First-principles data

When La$_4$RuCu$_2$Au (Pmm2, No. 25) is calculated with DFT-PBEsol, the N(E) within ~0.4 eV of E$_F$ is 0.823 states/eV per atom, the G$_{Hill}$ is 17.09 GPa, the E$_{VRH}$ is 47.06 GPa, the maximum zone-centre vibrational frequency of the computational cell is 149.0 1/cm, the alloy formation enthalpy from the Pmm2 parent compounds La$_4$RuCu$_3$ and La$_4$RuAu$_3$ is 8.987 meV atom⁻¹ and the ν$_{VRH}$ is 0.377.
We ran DFT-HSE06 on the neutral oxygen self-interstitial (O$_{i}$) in RuTlTeO$_6$ (P312, No. 149) (27-site supercell) and found that its N(E) within ~0.4 eV of E$_F$ is 0.084 states/eV per atom, its DOS spin polarization near E$_F$ is -55.75 %, its net spin magnetisation per cell is 3.29 Bohr magnetons and its largest local magnetic moment (spin contribution) is 1.456 Bohr magnetons.